First-principles data

Compound & Symmetry & System & measured & Functional & Remark & Result \\
\hline
monoclinic CdMgCa$_4$P$_2$As$_2$ & Cm & (001) in-plane biaxial strain of +0.5% & - & r2SCAN & - & direction-averaged hole mass m$_h$ (harmonic mean) 0.955 m0; strain energy 0.365 meV atom⁻¹; ⟨σ$_∥$⟩ (tension positive) 0.540 GPa \\
monoclinic Ga$_4$PdCo$_2$Ir & C2 & - & - & HSE06 & - & magnetic moment per atom 0.4 μ_B/atom \\
monoclinic ZrHfI$_4$Cl$_2$ & C2 & (001) in-plane biaxial strain of +1% & - & r2SCAN+D3(BJ) & - & atomic volume 36 A^3/atom \\
trigonal PtSnTiS$_6$ & P3m1 & +1.6% biaxial strain in (0001), no Poisson relaxation & - & ωB97X & - & computed bandgap 5.3 eV \\
tetragonal ZnPt$_6$Sc & P4/mmm & - & - & PBEsol & - & formation energy per atom -0.7 eV atom⁻¹ \\
tetragonal Pt$_7$CoSi$_2$ & I4/mmm & - & - & r2SCAN & - & density of states N(E) averaged over approximately E$_F$ ± 0.2 eV 0.624 states/eV per atom; spin polarization around the Fermi energy -41.34 %; largest single-site spin moment (m$_{max}$) 2.356 μB \\
CdI2-type silicon disulfide & - & applied [0001]–[11$\bar{2}$0] shear of +2.25% & - & r2SCAN & - & computed smallest valence-to-conduction band gap at the same k-point 2.299 eV \\
LiScTaCoCu2Al3 & Pm & +1.6% biaxial strain in the (001) plane & - & r2SCAN+SOC & - & computed bandgap 0.0 eV \\
monoclinic K$_3$BSb$_2$ & C2/c & - & - & PBEsol & - & direction-averaged hole mass m$_h$ (harmonic mean) 0.629 m0 \\
Co6N & P-31m & spins ferromagnetic & - & PBEsol & - & magnetic moment per atom 1.1 μ_B/atom \\
hexagonal Au$_5$Pt & P$\bar{6}$2m & uniaxially strained by -1% along [1$\bar{1}$00] & - & PET-MAD-S 1.6 (machine-learned potential) & - & strain energy 0.550 meV atom⁻¹; stress along the uniaxial loading direction (positive for tension) -1.052 GPa \\
orthorhombic Hf$_2$PbSrO$_6$ & Imm2 & (100) in-plane biaxial strain of +0.75% & - & PBEsol & - & median energy of optical excitations 6.719 eV; strain energy 1.433 meV atom⁻¹; ⟨σ$_∥$⟩ (tension positive) 2.480 GPa \\
tetragonal Al$_7$Ir$_2$Ca & I4/mmm & - & - & PBEsol & without LO-TO splitting & highest-frequency Γ mode without LO–TO splitting 367 cm-1 \\
Ba2CuCd4Al3 & P-4m2 & - & - & WC & - & density of states N(E) averaged over approximately E$_F$ ± 0.2 eV 0.505 states/eV per atom \\
hexagonal carbon dioxide & P6$_2$22 & - & - & GW (G0W0 from HSE06) & - & computed smallest valence-to-conduction band gap at the same k-point 10.30 eV \\
rhombohedral ZnS$_2$C$_2$Se$_6$F$_6$ & R$\bar{3}$ & P = 2 GPa & - & HSE06+D3(BJ) & - & computed smallest valence-to-conduction band gap at the same k-point 0.830 eV \\
cubic GaV$_4$S$_8$ & F$\bar{4}$3m & +1.5% biaxial strain in (001), no Poisson relaxation & - & r2SCAN & doubtful & strain energy 4.497 meV atom⁻¹ \\
orthorhombic Os$_3$W & Pmmn & - & - & MACE-MPA-0 (machine-learned potential) & - & atomic volume 15 A^3/atom \\
hexagonal PbNi$_7$ & P$\bar{6}$m2 & - & - & SevenNet-0 (machine-learned potential) & - & bulk modulus 155 GPa \\
trigonal Ga$_4$In$_3$BSb$_8$ & P3m1 & uniaxially strained by -2.4% along [11$\bar{2}$0] & - & PBEsol & - & atomic volume 29 A^3/atom \\
orthorhombic aluminum tetraoxycarbide & Cmc2$_1$ & applied [010]–[100] shear of +2.25% & - & HSE06 & - & computed smallest valence-to-conduction band gap at the same k-point 5.311 eV; median energy of optical excitations 10.89 eV; strain energy 1.460 meV atom⁻¹; stress in shear 1.507 GPa \\
orthorhombic Cu$_2$SrSiSe$_4$ & I222 & - & - & MACE-MPA-0 (machine-learned potential) & without LO-TO splitting & highest-frequency Γ mode without LO–TO splitting 371 cm-1 \\
In2Ge2O7 & P43212 & - & In2Ge2O7 (C2/m): band gap = 4.43 eV & HSE06 & - & computed bandgap 3.7 eV \\
rhombohedral Co$_3$FeY$_2$ & R$\bar{3}$m & - & - & PBEsol & - & a 5.111 Å; unit cell dimension c 11.78 Å; mass per unit volume 7.674 g/cm³; average nearest-neighbour interatomic distance 2.586 Å \\
CsNaInBi & R3m & - & - & r2SCAN & - & electron effective mass m* 0.35 m0 \\
tetragonal Al$_4$Co$_3$Ni & P4/mmm & - & - & r2SCAN & - & formation energy per atom -0.6 eV atom⁻¹ \\
cubic ZnCa & Pm$\bar{3}$m & - & - & LDA & doubtful: it includes the strain energy of another functional's geometry & formation energy per atom -0.2 eV atom⁻¹ \\
rhombohedral ZrHf$_5$Se$_3$ & R3 & - & - & MACE-MPA-0 (machine-learned potential) & - & G$_{Hill}$ 64.99 GPa; Hill Young's modulus E$_H$ 166.0 GPa; c$_{11}$ 224.2 GPa; c$_{12}$ 89.73 GPa; c$_{13}$ 71.46 GPa; c$_{33}$ 206.5 GPa \\
triclinic Ni$_3$ZnLa$_4$O$_{10}$ & P$\bar{1}$ & - & - & r2SCAN & - & formation energy per atom -2.5 eV atom⁻¹ \\
MgCdZn4Se6 & P3m1 & - & - & PET-OMAD-S (machine-learned potential) & - & atomic volume 24 A^3/atom \\
rhombohedral Ti$_2$MgC & R3m & - & - & PBEsol & - & atomic volume 15 A^3/atom \\
Si2H2Cl4 & P21/c & - & - & rVV10 & doubtful & direction-averaged hole mass m$_h$ (harmonic mean) 2.568 m0 \\